Simulation summary

crystal & case & method & remark & result \\
\hline
shorted Hf$_{0.5}$Zr$_{0.5}$O$_2$-based FeCAP (Pca21 phase, (001) orientation) with CoSi$_2$(001) electrodes terminated by silicon & 8 cation planes thick, ordered alloy, fluorite-type CoSi2 strained to fit the film, abrupt single-domain model, polarization counted from cubic fluorite, with 1/2 O removed and 1/2 N added for each outermost cation at its top interface, polarized toward the top interface & LDA on r²SCAN+rVV10 geometries & not checked against measurements; the electrode is strained by up to 5.1% & shift of the top interface's electron barrier from the stoichiometric interface's 0.49 eV \\
Te on Si's site near the interface of pseudomorphic Si0.75Ge0.25 on Si(001) & 2.1 Å into the Si0.75Ge0.25 from interface 1, at a site bonded to 4 Si & HSE & one site in one model; includes a wider rearrangement of the stack; this method missed its lab check & transition level above valence band of Si0.75Ge0.25 (+2/+1) 0.51 eV; transition level below conduction band of Si0.75Ge0.25 (+2/+1) 0.40 eV; transition level above valence band of Si (+2/+1) 0.77 eV; transition level below conduction band of Si (+2/+1) 0.36 eV; transition level above valence band of Si0.75Ge0.25 (+1/0) 0.74 eV; transition level below conduction band of Si0.75Ge0.25 (+1/0) 0.17 eV \\
α-quartz SiO$_2$ (0001) face, 9.7 geminal silanols per square nanometre, after adding 4.2 HCl units per square nanometre & recoil ejection of HCl from the surface, kick along the outward normal to the group HCl as a whole, which has no covalent bonds to the surface and whose H lies 0.93 Å below the highest atom, 1.44 nm² cell at 0 K & PBEsol on r²SCAN geometries & not checked against measurements & frozen-atom removal energy (to take neutral HCl far away with every atom frozen) 0.32 eV \\
amorphous GeS2 & reaction Ge-S + H2 → Ge-H + H-S of one molecule with one Ge-S bond, at one 2.22 Å bond picked as typical, with the attacked Ge bonded to 4 S, and the leaving S to 2 Ge at an angle of 106° to the bond, before the molecule comes & r²SCAN+rVV10 & a learned potential made the glass & Bader charge of the attacked Ge 1.41 e; Bader charge of the leaving S -0.70 e \\
Pb-doped SiGe (F-43m, 3.7×10²⁰ cm⁻³, 1.56% of Ge sites substituted) & ordered alloy, periodic array of neutral dopants, at the undoped r2SCAN lattice, no spin-orbit coupling & LAK on r²SCAN geometries & not checked against measurements & calculated band gap of the undoped host 1.111 eV; calculated gap between the doped cell's filled and empty bands (at the sampled k-points) 1.079 eV \\
baddeleyite-type HfO$_2$ & $\mathrm{Sn_{Hf}}$–$\mathrm{Ta_{Hf}}$ center, charge -1 & r²SCAN & - & Bader charge of O (mean over 2 atoms 3.1 Å from the defect's centre) -1.29 e; Bader charge of Hf (one atom 3.2 Å from the defect's centre) 2.64 e; Bader charge of O (one atom 3.3 Å from the defect's centre, the lower in value of 2 sorts there) -1.34 e; Bader charge of O (one atom 3.3 Å from the defect's centre, the higher in value of 2 sorts there) -1.27 e; Bader charge of O (one atom 3.9 Å from the defect's centre) -1.34 e; Bader charge of Hf (one atom 3.9 Å from the defect's centre) 2.62 e \\
the aqueous cleavage of the Sn-O bond of Sn(OH)3-OSn(OH)3 (a cluster model of SnO2) by HO2⁻ (keeping its O-O bond) & 3 further explicit waters, etchant at 1 mol/L, a path on which the metal first binds the new group & r²SCAN-D4/SMD//B3LYP-D4 & this method missed its lab check; includes the metal's uptake of water; the metal may hold too few waters; forms with a further bridge, which can be much lower, were left out & Gibbs energy of the reactant complex relative to the separated reactants (25 °C) -133.5 kJ/mol; Gibbs energy of the first transition state relative to the separated reactants (Sn-O forms, 25 °C) -128.5 kJ/mol; Gibbs energy of the first intermediate relative to the separated reactants (with the bond whole and a new group other than water on the metal, 25 °C) -158.1 kJ/mol; Gibbs energy of the second intermediate relative to the separated reactants (with the bond whole and a new group other than water on the metal, 25 °C) -152.0 kJ/mol; Gibbs energy of the product complex relative to the separated reactants (25 °C) -119.5 kJ/mol \\
H_i in a-In-W-O (In:W = 14:1) & 156-atom sample no. 3, Fermi level at the conduction band minimum, against ½H2 & DD-PBE0 & a learned potential made the glass; the activation energy is too high, to judge by measurements on In-Ga-Zn oxides & lowest formation energy plus long-range migration barrier (charge +1) 0.07 eV \\
vitreous ZnSnO$_3$ & reaction Sn-O + H2O → Sn-OH + H-O of one molecule with one Sn-O bond, at one 2.29 Å bond picked for a low product, with the attacked Sn bonded to 6 O, and the leaving O to 2 Zn and 2 Sn at angles of 97°, 102° and 133° to the bond, in the product & r²SCAN+rVV10 & a learned potential made the glass; other bonds change too; the attacked bond doesn't fully break & distance from the attacked Sn to the leaving O 2.26 Å; distance from the attacked Sn to the molecule's O 2.15 Å; distance from the molecule's O to the transferred H 3.22 Å; distance from the leaving O to the transferred H 1.07 Å \\
transition structure for formation of GeHCl$_3$ and GeH$_3$Cl via gas-phase ligand exchange of GeCl$_4$ with GeH$_4$ & singlet path & ωB97X-D3(BJ) & - & magnitude of the imaginary frequency 309 cm-1; Ge-Ge distance (additional bond between the two reactants) 3.16 Å; Ge-Ge Mayer bond order (additional bond between the two reactants) 0.13; total Hirshfeld charge on the first reactant's atoms -0.15 e \\
gas-phase dissociation SbCl3(NMe3) → SbCl2(NMe3) + Cl & - & PBE0-D3(BJ)//ωB97X-D3(BJ) & not checked against measurements & bond dissociation energy at 0 K 3.48 eV \\
reaction Mo(CH3C(CH2)(CH3)N)((CH3)3CN)(N(CH3)2)2* → Mo((CH3)3CN)(N(CH3)2)2* + CH3C(CH2)(CH3)N* on Si-terminated Mo5Si3(110) & - & r²SCAN+rVV10//rev-vdW-DF2 & the same calculation in rev-vdW-DF2 missed its lab check & activation barrier from the adsorbed reactant 1.14 eV \\
oxygen monovacancy in the near-interface region of HfO$_2$/SiO$_2$ on (001) Si$_{0.75}$Ge$_{0.25}$ under Si-matched in-plane strain & 2.6 Å into the amorphous SiO2 from interface 1, the upper (001) face of Si0.75Ge0.25 against SiO2, total charge 0, reaction: among the atoms of Si-Si + H2O, a step that breaks Si-H and O-H and forms Si-H and O-H & RPBE & one path at one site in one model; a more direct path may be much lower; not checked against measurements & energy of the transition state relative to the neutral site alone and H2O in the gas 0.96 eV \\
2×2 adatom structure of clean Ge(111) & reaction PH2C(CH3)3(g) → PHC(CH3)3* + H* (dissociative adsorption; PHC(CH3)3 goes to the Ge rest atom and H to the Ge adatom) at an adatom and the nearest rest atom (bare Ge and bare Ge), 1.66 nm² cell & RPBE//r²SCAN+rVV10 & not checked against measurements & adsorption energy before reaction (negative if bound) 0.19 eV; reaction energy (from the separated reactants to the product) 0.03 eV \\
tantalum impurity at the CSL Σ9 (221)[1$\bar{1}$0] symmetric tilt boundary in fcc rhodium & substituting for Rh 2.4 Å from the boundary plane, one solute atom per 0.87 nm² & r²SCAN & this method missed its lab check & segregation energy from a substitutional site in bulk Rh (negative if bound) 0.20 eV \\
reaction Ru(cymene)(chd)(g) + 23/2 O3(g) → Ru(s) + 16 CO2(g) + 17/2 H2(g) + 5/2 H2O(g) & chd: 1,3-cyclohexadiene, cymene: p-cymene & rev-vdW-DF2 & this method missed its lab check, putting depositions too far uphill & electronic reaction energy -82.91 eV; reaction free energy with each gas at 1 bar (200 °C) -93.00 eV; reaction free energy with each gas at 1 bar (300 °C) -94.88 eV; reaction free energy with each gas at 1 bar (400 °C) -96.76 eV \\